Calculated properties

(10$\bar{1}$0)-oriented β-Si$_{3}$N$_{4}$ with 4.5 NH$_{2}$ and 4.5 NH surface species per nm², band of the Hf-N stretch of N bonded to two C and Hf (mixed with the rock of CH3 bonded to N; 2 modes per cell) at the reacting site after the step N-H* + Hf(NMe2)4 → N-Hf(NMe2)3* + HNMe2, 1.3 nm² cell
functional: r²SCAN+rVV10
remark: such values missed their lab check in r2SCAN+rVV10; the product may have lower forms; less sure, as it couples to atoms that were held
harmonic wavenumber of the lowest mode in the band: 522 1/cm
position of the band's highest-lying mode in the harmonic approximation: 530 1/cm
harmonic frequency (E ⊥ surface): 530 1/cm
harmonic wavenumber for an electric field parallel to the surface: 524 1/cm

ordered Hf$_{0.5}$Zr$_{0.5}$O$_{2}$ (space group Pc, No. 7), nearest-neighbor $\mathrm{Sr_{Hf}}$–$\mathrm{Ti_{Hf}}$ pair, polar orthorhombic phase, Hf and Zr in alternate (001) planes, charge -2, atom: Ti with 7 O at 1.79 to 2.57 Å, part of the defect
functional: r²SCAN ΔSCF
remark: such values missed their lab check, which had only other elements
Ti 2p binding energy minus that of titanium substituting for hafnium in charge state 0: -0.53 eV
Ti 2p initial-state CLS vs. Ti_Hf (q = 0): -0.69 eV
core-hole screening contribution to the Ti 2p binding-energy shift with respect to substitutional Ti_Hf with charge 0: 0.16 eV

amorphous In-Zn oxide (In:Zn = 5:1), O atom (bonded to 2 In and 1 Zn; to 3 In and 1 Zn without the defect; 3.50 Å from the defect) at an O vacancy holding one H (charge +1; as H on metal; the missing O was bonded to 4 In; nearest metals In at 2.0 Å, In at 2.4 Å, In at 2.5 Å, In at 2.7 Å and Zn at 3.1 Å)
functional: LAK on r²SCAN geometries
remark: such values missed their lab check; a learned potential made the glass; the sign means little, as η is near 1
nuclear quadrupole coupling constant C_Q of ¹⁷O: 3.47 MHz

(100)-(2×1) Si$_{0.5}$Ge$_{0.5}$ with one Cl on each dimer atom, etch step (*Si)GeCl3 + Cl(g) → *Si• + GeCl4(g) (Cl• breaking the last Ge-Si back bond, from the Ge side; once the site has reacted with 2 Cl2), at a site where one Ge atom starts bonded to Cl at 2.17, Cl at 2.18, Cl at 2.19, Si at 2.53 Å, 1.22 nm² cell
functional: RPBE//r²SCAN+rVV10
remark: not checked against measurements; includes the strain of a crowded layer; one random arrangement of the alloy; without the halogen atom's spin-orbit coupling
adsorption energy before reaction (negative if bound): -0.11 eV
E$_{rxn}$, isolated reactants to isolated products: -5.28 eV
reaction energy from the separated reactants to the adsorbed products, before desorption: -5.08 eV

amorphous gallium zinc oxide with an atomic Ga:Zn ratio of 5:1, O atom (bonded to 3 Ga; 3.91 Å from the defect) at interstitial H (charge -1; as a hydroxyl; nearest metals Ga at 2.3 Å, Ga at 2.4 Å, Ga at 2.6 Å, Ga at 2.7 Å and Zn at 3.1 Å)
functional: HSE06 on r²SCAN geometries
remark: such values missed their lab check; a learned potential made the glass; metals trap two of the electrons
nuclear quadrupole coupling constant C_Q of ¹⁷O: 5.07 MHz

reaction CH3OH* → CH3* + OH* on Ir(211) precovered with 1.6 hfac per nm², 1.82 nm² cell, hfac: hexafluoroacetylacetonate
functional: harmonic transition-state theory on r²SCAN+rVV10//rev-vdW-DF2
remark: the same calculation in rev-vdW-DF2 missed its lab check on clean surfaces' barriers
log10(k$_{f}$/s⁻¹) at 200 °C: -3.9
log10(k$_{f}$/s⁻¹) at 300 °C: -0.8
log10(k$_{f}$/s⁻¹) at 400 °C: 1.4
log10 k$_{b}$ (s⁻¹ per site, unit coverages) at 300 °C: -7.9

BAs (F-43m) with Si on 6.25% of the B sites (2.3×10²¹ cm⁻³), periodic array of neutral dopants, at the undoped r2SCAN lattice, no spin-orbit coupling
functional: TASK on r²SCAN geometries
remark: not checked against measurements
number of free electrons per dopant atom: 1

wurtzite gallium mononitride (space group P6$_{3}$mc, No. 186), nearest-neighbor $\mathrm{Mn_{Ga}}$–$\mathrm{V_{Ga}}$ pair, charge 0, spin 5/2, about Cs symmetry, nucleus: Ga with 4 N at 1.93 to 1.95 Å, 4.51 Å from the atom with the most spin, mean of 2 alike
functional: r²SCAN on HSE06 geometries
remark: may be spin-contaminated; the isotropic part lacks core polarization; in a test radical the isotropic part was over 25% off the all-electron value
Fermi contact term for ⁶⁹Ga: -20.2 MHz
b(⁶⁹Ga) (axial hf term, A∥ = a + 2b): -0.10 MHz

SiI$_{2}$OC(CH$_{3}$)(CHC(CH$_{3}$)(O)) adsorption on Co/Si-terminated CoSi$_{2}$(110)
functional: r²SCAN+rVV10//rev-vdW-DF2
remark: the same calculation in rev-vdW-DF2 missed its lab check
formation energy relative to CH$_{4}$(g), H$_{2}$O(g), SiH$_{4}$(g), HI(g) and H$_{2}$(g): 1.00 eV

polar orthorhombic (Pca21) Hf$_{0.5}$Zr$_{0.5}$O$_{2}$, (101) film at +3% biaxial strain, one quasi-random Hf16Zr16O64 cell, uniform polarization reversal with oxygen crossing the cation planes, through Pbcm
functional: r2SCAN
remark: the same calculation in r2SCAN+rVV10 missed its lab check; real films switch at far lower fields
intrinsic switching field from the maximum slope of the energy path, forward: 18.7 MV/cm
E$_{c}$,int from the path's maximum slope, backward direction: 18.6 MV/cm

TiSi (titanium monosilicide) (space group Pnma, No. 62), $\mathrm{Br_{i}}$ center, Br takes a site of Si and pushes that atom out, under 1 bar of Br2, if no compound forms
functional: PBEsol on rescaled r²SCAN geometries
remark: not checked against measurements; the lowest interstitial has a host atom off its site, which may take a high barrier to reach; in the undisturbed crystal it would dissolve less, bind to vacancies more strongly and perhaps move faster; the small cell strains the interstitial, raising its energy
log₁₀ c$_{eq}$ (dissolved Br atoms per host atom, T = 100 °C): -86.1
log₁₀ c$_{eq}$ (dissolved Br atoms per host atom, T = 400 °C): -49.8
log₁₀ c$_{eq}$ (dissolved Br atoms per host atom, T = 800 °C): -33.0

Mg atom inserted into amorphous W$_{50}$Si$_{20}$N$_{30}$, relaxed from the largest voids, mean over sites
functional: r2SCAN
remark: not checked against measurements; a learned potential made the glass; the glass settled further at some sites
insertion energy relative to bulk Mg: -0.30 eV

TiO$_{2}$:Sb (anatase, 4 Sb in place of Ti plus 1 vacant Ti site per 16 f.u.), lowest arrangement found, stress-free, space group P1, the ideal anatase cell's axes a ≤ b
functional: PBEsol on r²SCAN+rVV10 geometries
remark: not checked against measurements
mean Z*$_{aa}$(O): -2.67 e
average Born dynamical charge of O along b: -2.66 e
average Born effective charge of O along the c axis: -2.44 e

gas-phase protolysis PtH(CH3)(cod) + H2 → PtH2(cod) + CH4, cod: 1,5-cyclooctadiene
functional: PBE0-D3(BJ)//ωB97X-D3(BJ)
remark: the same calculation in ωB97M-V missed its lab check on activation energies
ΔH$_{TS}$ (298 K, singlet, step 1 of 2, vs. separated reactants): 72.7 kJ/mol

V_O–H complex near the a-Al$_{2}$O$_{3}$/a-SiO$_{2}$ interface, 2.1 Å into the amorphous Al2O3 from interface 1
functional: r2SCAN
remark: one site in one model; an unsure charge correction; a lower structure may be missing; the passivant doesn't stay bonded at the defect; its depth differs with its charge; not checked against measurements
binding energy of H relative to a free H atom (positive if bound), charge state +2 before and after binding: 0.50 eV
E$_{bind}$ of H (isolated-atom reference, positive = stable against loss of the atom), E$_{F}$ at the amorphous Al$_{2}$O$_{3}$ VBM: 3.16 eV

HfO$_{2}$ with the monoclinic P21/c structure, Y acceptors on 6.25% of the cation sublattice, O-site vacancies (1.56%) providing charge compensation, clamped to the polar phase's (111) plane at +2% biaxial strain, in its own lowest orientation, one quasi-random Hf30Y2O63 cell
functional: LDA
remark: not checked against measurements
relative energy with respect to the ferroelectric Pca2_1 film: -9.4 meV per formula unit

gaseous ZnEt, name: ethylzinc
functional: binary-encounter-Bethe (BEB) theory on G0W0 levels//ωB97X-D3(BJ)
remark: not checked against measurements
position of the maximum in the electron ionisation cross-section: 73 eV

amorphous indium gallium oxide with an atomic In:Ga ratio of 1:1, O atom (of a hydroxyl; neighbours Ga at 2.01 Å (which has 5 O), In at 2.13 Å (5 O), In at 2.44 Å (6 O); H at 0.982 Å; 0.98 Å from the defect) at interstitial H (charge -1; as a hydroxyl; nearest metals Ga at 2.3 Å, Ga at 2.5 Å, In at 2.6 Å, Ga at 2.6 Å and In at 2.9 Å)
functional: r²SCAN ΔSCF
remark: a learned potential made the glass; metals trap two of the electrons, and in HSE06 such forms are almost never as stable as charge +1; includes a lasting rearrangement of the glass; without the cell's charged background, about 0.2 eV higher per unit of positive charge
O 1s XPS binding energy shift vs. the mean over O atoms in the defect-free film: 0.85 eV

C diffusion along the (11-21)[1-100] symmetric tilt grain boundary in hcp Ru
functional: PBEsol
remark: the same calculation in r2SCAN missed its lab check
C interstitial migration barrier along [1$\bar{1}$00]: 1.23 eV
C interstitial migration barrier along [11$\bar{2}$$\bar{6}$]: 1.23 eV

individual Re adatom on the bare Ta-terminated (0001) face of θ-phase TaN
functional: RPBE
remark: the same calculation in r2SCAN+rVV10 missed its lab check on metal adatoms
adatom adsorption energy, E$_{ads}$ = E(slab+atom) − E(slab) − E(atom): -6.248 eV

N(CH$_{3}$)$_{2}$* → CH$_{3}$NCH$_{2}$* + H* on C-precovered, Al-terminated Al$_{3}$Ti(110) (11.4 C/nm²), 1.4 nm² cell
functional: RPBE//rev-vdW-DF2
remark: the barrier may be too high, as the path starts above the reactants' lowest state; the surface itself rearranges; may include a further rebuilding of the surface
change in transition-state energy from the clean surface, with both energies relative to the gas: -1.41 eV

V2N (space group P-31m), Bi migration by the vacancy mechanism, on V's site, paired with a vacancy of V
functional: PBEsol on r²SCAN geometries
remark: not checked against measurements; the host rearranges differently round the pair and the lone vacancy
solute–vacancy binding energy (positive = attractive): 3.10 eV

hafnon (hafnium(IV) silicate), $\mathrm{Cu_{Hf}}$ center, charge -1, spin 1, about C2v symmetry, nucleus: Cu with 6 O at 1.99 to 2.18 Å, part of the defect and with the most spin
functional: HSE06
remark: transition-metal guests' couplings missed their lab check; the orbital term is left out, and may be large
⁶³Cu anisotropic hyperfine constant b (A∥ = a + 2b): 26.0 MHz

gas-phase conversion of SiBr$_{3}$NH$_{2}$ to SiBr$_{2}$(NH$_{2}$)$_{2}$ via protonolysis by NH$_{3}$ with release of HBr
functional: PW6B95-D3(BJ)//ωB97X-D3(BJ)
remark: the same calculation in ωB97M-V missed its lab check on activation energies
singlet TS enthalpy relative to isolated reactants (T = 298 K): 15.9 kJ/mol

one Au atom on free-standing monolayer 1H-MoS2 with two S vacancies, one in each face and as close as they can be, at 6% biaxial tension, where it lands
functional: r²SCAN+rVV10
Bader effective charge of Au, positive for electron loss: -0.40 e
Hirshfeld-partitioned spin magnetization on Au: 0.02 Bohr magnetons
total magnetic moment: 1 Bohr magnetons
shortest Au-Mo distance: 2.71 Å

4H-carborundum, nearest-neighbor $\mathrm{P_{C}}$–$\mathrm{P_{Si}}$ pair, on the hexagonal site of C and the quasi-cubic site of Si, net spin 1 μB at charge +1 and 0 μB at charge 0
functional: HISS + one-dimensional multiphonon theory with HSE06 coupling
remark: one charge is never the lowest (negative U); from an extrapolated curve; near or past the s-wave limit, so it only shows fast capture; such values missed their lab check badly, and real capture can be far faster
σ$_{n}$(T = 300 K) for direct multiphonon capture of an electron at a defect of charge +1: 1.8e-13 cm²

orthorhombic antipolar ZrO$_{2}$ (space group No. 61, Pbca) containing strontium on 6.25% and tantalum on 12.5% of its cation sites, stress-free, one quasi-random Zr26Ta4Sr2O64 cell
functional: r²SCAN+rVV10
remark: not checked against measurements
calculated bandgap (counting any defect levels): 3.5 eV

gas-phase conversion of SiClF$_{2}$CH$_{3}$ to SiClF$_{3}$ via protonolysis by HF with release of CH$_{4}$
functional: ωB97X-D3(BJ)
d(Si–F) of the new bond in the first product: 1.57 Å
MBO of the newly formed Si–F bond in product 1: 1.19
q_Si (Hirshfeld, product 1): 0.59 e
H-C distance (new bond, second product): 1.10 Å
second-product Mayer bond order for the newly created H–C bond: 1.00

[AsO(PO$_{4}$)(OH)]³⁻ in aqueous solution, trigonal pyramidal, singlet, ligand bound by 1 phosphoryl O; ligand, in any protonation state: phosphate
functional: B3LYP-D4/C-PCM with no outer waters
As–phosphoryl O bond length: 1.904 Å
As–O(oxo) bond distance: 1.697 Å
bond length R(As–OH): 1.868 Å

BeO (beryllium monoxide) (space group P6$_{3}$mc, No. 186), wurtzite structure, in tension along [2-1-10], other stresses relaxed
functional: RPBE
remark: past the first instability in r2SCAN
tensile Cauchy stress σ at a strain of 22.5%: 39.6 GPa
tensile Cauchy stress σ at a strain of 25%: 40.0 GPa
tensile Cauchy stress σ at a strain of 27.5%: 39.8 GPa
tensile Cauchy stress σ at a strain of 30%: 39.1 GPa

bare Ge(100), with buckled dimers (p(2×2)), C atom (bonded to 3 H and N; one of 8 alike) of intact adsorbed Zr(NMe2)4, coverage 0.78 per nm²
functional: r²SCAN+rVV10
minimum C–H bond length: 1.09 Å
maximum bond distance r$_{max}$(C–H): 1.10 Å
bond length d(C-N): 1.47 Å
height above the topmost non-hydrogen atom of the adsorbate-free surface: 1.4 Å

clean m-HfO$_{2}$(001), surface Hf atom (bonded to 5 O, and to O and C of the adsorbate; 0.8 Å below the adsorbate-free surface's top heavy atom) beside intact adsorbed CO2, coverage 0.95 per nm²
functional: HSE06 ΔSCF on r²SCAN+rVV10 geometries
remark: its lab check passed, but had no case like this; the surface is metastable, as it has a lower form; less sure for a transition metal in a compound
Hf 4f7/2 chemical shift referenced to the substrate's own Hf 4f7/2 line: 0.37 eV